* BaCaZr2O6 (Amm2): rigid-ion Morse (force field) (remark: without LO-TO splitting) ω_max(Γ) 911 cm⁻¹
* GeSiO4 (No. 20), +1% biaxial strain in (010), no Poisson relaxation: MACE-MPA-0 (machine-learned potential) (remark: without LO-TO splitting) ω_max(Γ) 1067 cm⁻¹